DFT results

Compound & Symmetry & System & Method & Remark & Result \\
\hline
Al₄InScN₆ & Cm & - & PET-MAD-S 1.6 (machine-learned potential) & without LO-TO splitting & top optical phonon 733 cm-1 \\
perovskite cesium calcium fluoride & - & - & PBE & - & volume 19.5 Å³/atom \\
ordered InSe₀.₅S₀.₅ & P6̄m2 & - & PBE+D3 & - & mean electron mass 0.09 m_e \\
ordered Cd₀.₇₅Zn₀.₂₅Se & Pc & - & r2SCAN & - & hole mass (harmonic mean over directions) 0.280 m_e; energy relative to the P21 order 3.052 meV/atom \\
MnVRbO₆ & Imma & - & LDA & without LO-TO splitting & top optical phonon 843 cm-1 \\
MoTiSe₄ & P6̄m2 & - & SevenNet-l3i5 (machine-learned potential) & doubtful: it includes the strain energy of another functional's geometry & energy of formation -0.85 eV/atom \\
ordered ZnS₀.₅Se₀.₅ & P3m1 & - & r2SCAN & - & hole mass (harmonic mean over directions) 0.378 m_e \\
LaScAl2O6 & P-3m1 & - & r2SCAN & - & hole mass (harmonic mean over directions) 1.740 m_e \\
Bi4AsO4I & C2/m & - & LDA & doubtful: it includes the strain energy of another functional's geometry & energy of formation -1.14 eV/atom \\
In2O2ClBr & Pmm2 & +1.5% shear strain between [100] and [001] & PBE+D3(BJ) & - & static permittivity 8.0 \\
WNbTa₂C₄ & P6̄m2 & -1% (0001) biaxial strain & r2SCAN & - & density of states within about 0.2 eV of the Fermi level 0.616 states/eV per atom; energy relative to the unstrained cell 5.171 meV/atom; mean in-plane stress, positive in tension -7.305 GPa \\
ordered TiGa₀.₅Al₀.₅ & Cmmm & under uniaxial strain of -0.75% in the [010] direction & PBEsol & - & density of states within about 0.2 eV of the Fermi level 0.843 states/eV per atom; mean Fermi velocity 3.208 10⁵ m/s; energy relative to the unstrained cell 0.304 meV/atom; uniaxial stress, positive in tension -0.890 GPa \\